A (001) slab of HoNiSb2 [P4/nmm, #129] was studied in RPBE, where its RPBE adsorption energy of CH3 equals 0.79 eV and its DFT-RPBE adsorption energy E_ads of C equals 3.51 eV.

Within RPBE, a (112) slab of GdNiSb2 [P4/nmm, #129] is found to have a RPBE adsorption energy of CH3 of 0.30 eV and a DFT-RPBE adsorption energy E_ads of C of 3.37 eV.